Simulation summary

the reaction WCl* + H* → W* + HCl* on W(110) by optB88-vdW//rev-vdW-DF2 (remark: this method puts whole depositions too far uphill) → reaction energy (each species adsorbed separately) 2.35 eV
step cyclo[C(CH)CHCHCHCH]_ads → CHCHCHCHCCH_ads on the PtSi(011) slab terminated by Si (bulk cell axes b < a < c) by optB88-vdW//rev-vdW-DF2 (remark: not checked against measurements) → reaction energy (each species adsorbed separately) 0.34 eV
bare Ru(0001), reaction [CH3S]* + Ru(tmm)(CO)3 → [CH3S]Ru(tmm)(CO)2* + CO (Ru(tmm)(CO)3 = tricarbonyl(trimethylenemethane)ruthenium) at a full inhibitor layer of methanethiol (bound by MeSH → CH3S* + ½ H2; 6.3 per nm²), less one molecule per cell,, 1.57 nm² cell by optB88-vdW//r2SCAN+rVV10 (remark: not checked against measurements; a spectator ligand has slipped on or left its metal) → reaction energy (from the separated reactants to the adsorbed products) -0.35 eV
silicon (100)-(2×1) with a single fluorine on each dimer atom, etch step (*Ge)2SiF2 → the surface without it + SiF2(g) (SiF2 leaving; once the site has reacted with 1 F2; Ge in place of three of the site's Si neighbours), A = 1.18 nm² per surface cell by RPBE//r2SCAN+rVV10 (remark: not checked against measurements) → reaction energy (to the adsorbed products, before desorption) 1.63 eV
Al(CH₃)₂ClF* + RuF₄* → Ru(CH₃)F₄* + Al(CH₃)ClF* step on the (100) surface of RuAl with Al termination by rev-vdW-DF2 (remark: this method puts whole depositions too far uphill) → reaction energy (each species adsorbed separately) 0.17 eV
amorphous WO3 with 4.1 OH per nm² (a model of tungsten's native oxide), reaction O-H* + Ru(tmm)(CO)3 → O-Ru(CO)3(tmm·H)* (Ru(tmm)(CO)3 = tricarbonyl(trimethylenemethane)ruthenium) at a full inhibitor layer of (dimethylamino)trimethylsilane (bound by SiMe3(NMe2) + H* → SiC3H9* + C2H7N; 2.7 per nm²), less one molecule per cell,, 1.46 nm² cell by optB88-vdW//r2SCAN+rVV10 (remark: not checked against measurements; one patch of a glass that a learned potential made) → reaction energy (from the separated reactants to the adsorbed products) 0.98 eV
methylated amorphous SiO2 (a model of SiOCH), with 2.8 Si-CH3 and 1.4 OH per nm², reaction OH* + AcOH → OAc* + H2O (AcOH = acetic acid), 1.45 nm² cell by HSE06-D3(BJ)//r2SCAN+rVV10 (remark: not checked against measurements; one patch of a glass that a learned potential made; the slab may have a lower form) → reaction energy (from the separated reactants to the adsorbed products) -0.33 eV, reaction energy (from the separated reactants to the separated products) 0.06 eV, desorption energy of the gaseous product 0.39 eV
SiF₂(ads) → SiF(ads) + F(ads) on the Mo(321) surface by r2SCAN+rVV10//rev-vdW-DF2 (remark: not checked against measurements) → reaction energy (each species adsorbed separately) -0.94 eV
the reaction CH2CHCHC* → CHCHCHC* + H* on Si-terminated CoSi2(111) by r2SCAN+rVV10//rev-vdW-DF2 (remark: not checked against measurements) → reaction energy (each species adsorbed separately) -0.23 eV
the reaction AlH(CH3)* → Al(CH3)* + H* on Al/Sc-terminated Al3Sc(111) by RPBE//rev-vdW-DF2 (remark: this method puts whole depositions too far uphill) → reaction energy (each species adsorbed separately) -0.08 eV
the reaction Ir(CH2CHCHCH2)* + O* → Ir(CH2CHCCH2)* + OH* on Ir(111) by RPBE//rev-vdW-DF2 (remark: this method puts whole depositions too far uphill) → reaction energy (each species adsorbed separately) 0.80 eV
amorphous HfO2 with 6.7 OH per nm², reaction O-H* + HfCp(NMe2)3 → O-Hf(C5H5)(NMe2)2* + HNMe2 (HfCp(NMe2)3 = (cyclopentadienyl)tris(dimethylamido)hafnium) at a full inhibitor layer of butanoic acid (bound by nPrCOOH + OH* → C4H7O2* + H2O; 5.0 per nm²), less one molecule per cell,, 1.19 nm² cell by optB88-vdW//r2SCAN+rVV10 (remark: not checked against measurements; a surface atom is drawn up, over an unknown barrier; one patch of a glass that a learned potential made) → reaction energy (from the separated reactants to the adsorbed products) -0.40 eV, reaction energy (from the separated reactants to the separated products) -0.32 eV